* a-SiO2 functionalized with OH at 4.1 groups/nm², Si atom (in C2H8NSi; bonded to 2 H and N, and to O of the surface) of the adsorbed product of the step O-SiH(NMe2)2* → O-SiH2(NMe2)* + MeN=CH2 (earlier: SiH(NMe2)3 binds at O-H and loses NMe2 as HNMe2), 0.69 nm⁻² coverage: r2SCAN on r2SCAN+rVV10 geometries (remark: one small patch, and a learned potential made the glass; the surface is metastable, as it has a lower form; the product may have lower forms) ground-state Bader charge of Si 2.89 e, QTAIM charge of Si in the presence of the core hole, including the hole's charge 2.52 e, core-hole-induced increase in the adsorbate's Bader electron count (overestimates CT) 0.23
* bare Si(100), with buckled dimers (p(2×2)), surface Si atom (bonded to 3 Si, and to Al of the adsorbate; 0.2 Å below the adsorbate-free surface's top heavy atom) beside intact adsorbed AlEt3, coverage 0.85 per nm²: r2SCAN on r2SCAN+rVV10 geometries (remark: at best metastable, as a reacted form is lower) ground-state Bader charge of Si -0.01 e, QTAIM charge of Si in the presence of the core hole, including the hole's charge -1.36 e
* bare (010) surface of NiSi (space group Pnma, b < a and b < c), surface Si atom (bonded to 4 Ni, and to O of the adsorbate; level with the adsorbate-free surface's top heavy atom) beside intact adsorbed O2, 0.89 nm⁻² coverage: r2SCAN on r2SCAN+rVV10 geometries (remark: the thin slab distorts; the surface is metastable, as it has a lower form; at best metastable, as a reacted form is lower) ground-state Bader charge of Si 1.12 e, QTAIM charge of Si in the presence of the core hole, including the hole's charge 0.45 e
* bare β-Si3N4(0001), surface Si atom (bonded to 3 N, and to N of the adsorbate; 0.3 Å below the adsorbate-free surface's top heavy atom) beside intact adsorbed aniline, coverage 0.67 per nm²: r2SCAN on r2SCAN+rVV10 geometries (remark: the surface is metastable, as it has a lower form) ground-state Bader charge of Si 3.04 e, QTAIM charge of Si in the presence of the core hole, including the hole's charge 2.95 e